Zr3Sb (zirconium antimonide) [No. 59]
functional: PET-MAD-S 1.6 (machine-learned potential)
enthalpy of formation: -0.44 eV atom⁻¹